When trigonal Ca₂CdS₃ (space group No. 164) is calculated with r2SCAN+rVV10, the net spin moment is 0.00 μ_B/atom.
We ran r2SCAN+U on V2WO8 (space group P-3m1) and found that its enthalpy of formation is -2.22 eV atom⁻¹.